{"formula": "tetragonal TiHfN2 (110)", "sg": "P4/mmm", "case": "thickness t = 8.8 Å", "xc": "DFT-PBEsol", "WF [eV]": 2.29}
{"formula": "orthorhombic Co2Fe3", "sg": "Fmmm", "xc": "DFT-PBEsol", "cell length a [Å]": 2.784, "lattice parameter b [Å]": 3.947, "c [Å]": 19.77, "mass per unit volume [g cm⁻³]": 8.725, "nearest-neighbor distance averaged over all atoms [Å]": 2.407, "shortest interatomic contact [Å]": 2.406}
{"formula": "monoclinic In6PAs5", "sg": "Cm", "case": "neutral In-site vacancy (V_In) (site 3 of 6), 36-site supercell", "xc": "DFT-r2SCAN", "avg. 1NN radial relaxation around the defect (+ outward, − inward) [Å]": -0.307, "maximum displacement of a host atom from its unrelaxed position [Å]": 0.331}
{"formula": "monoclinic TiGeO4 (001)", "sg": "P21/c", "case": "thickness t = 4.9 Å", "xc": "DFT-HSE06", "EA [eV]": 4.06}
{"formula": "cubic gold (Au)", "sg": "Fm-3m", "case": "(111) slab, thickness t = 12.0 Å", "xc": "DFT (LDA)", "density of states N(E) averaged over approximately E_F ± 0.2 eV [states/eV per atom]": 0.314}
{"formula": "GaAl2PAs2", "sg": "P3m1", "case": "(11-20) surface, 7.9 Å film", "xc": "HSE06@PBE", "EA [eV]": 3.96}
{"formula": "monoclinic Ti2N2O", "sg": "Cc", "xc": "MACE-MPA-0 (machine-learned potential)", "lowest optical phonon frequency at Γ (imaginary shown as negative) [cm^-1]": 173.5}
{"formula": "trigonal HfSSe", "sg": "P3m1", "xc": "r2SCAN+rVV10", "calculated min. direct gap [eV]": 1.938}
{"formula": "CoAgAl", "sg": "P3m1", "case": "(11-20) surface, 7.0 Å film", "xc": "DFT-r2SCAN", "density of states N(E) averaged over approximately E_F ± 0.2 eV [states/eV per atom]": 0.378, "spin polarization P close to the Fermi level [%]": -35.74, "max. atomic spin moment m_s [μ_B]": 1.884}
{"formula": "monoclinic Sn3GeSe8", "sg": "P2/m", "xc": "r2SCAN+D3(BJ)", "cell length a [Å]": 8.982, "lattice parameter b [Å]": 3.771, "c [Å]": 9.031, "mass per unit volume [g cm⁻³]": 5.764, "nearest-neighbor distance averaged over all atoms [Å]": 2.648, "lattice parameter β (conventional cell) [deg]": 92.94}
{"formula": "GeO2", "case": "(001) film, about 11 Å thick", "xc": "DFT-PBEsol", "EA [eV]": 5.76}
{"formula": "Ca2CuO2Cl2", "sg": "I4/mmm", "case": "(100) surface, 5.7 Å film", "xc": "DFT-PBEsol", "remark": "doubtful", "density of states N(E) averaged over approximately E_F ± 0.2 eV [states/eV per atom]": 0.254}
{"formula": "rhombohedral GaInPAs (11-20)", "sg": "R3m", "case": "thickness t = 6.2 Å", "xc": "DFT-PBE", "ionization energy [eV]": 5.14}
{"formula": "monoclinic SnNbS3Se", "sg": "Cm", "case": "ultrathin sheet, 1-layer slab", "xc": "r2SCAN+SOC", "remark": "doubtful: it includes the strain energy of another functional's geometry", "E_f [eV per atom]": -0.75}
{"formula": "rhombohedral NbTaLi2O6", "sg": "R-3", "xc": "SevenNet-0 (machine-learned potential)", "Hill shear modulus [GPa]": 81.19, "Young's modulus (Voigt–Reuss–Hill average) [GPa]": 200.5, "C11 [GPa]": 227.0, "C12 [GPa]": 47.59, "C13 [GPa]": 89.35, "C33 [GPa]": 235.0}
{"formula": "orthorhombic titanium oxybromide (TiOBr)", "sg": "Pmmn", "case": "ultrathin sheet, 1-layer slab", "xc": "rev-vdW-DF2", "WF [eV]": 5.04}